DFT results

Cd4HgO5 [I4/m]
functional: MACE-MPA-0 (machine-learned potential)
remark: without LO-TO splitting
highest Γ-point phonon frequency: 348 cm⁻¹

Ti3Ru3BP2 [P-62m]
functional: DFT (PBEsol)
cell volume per atom: 13 Å3/atom